The point defect Ni_Cd in wurtzite CdSe (P6_3mc) was studied in hybrid DFT (HSE06), where its distance from the Ni atom to its nearest neighbour, Se (charge 0) equals 2.45 Å and its displacement of the Ni atom from the lattice site (charge 0) equals 0.10 Å.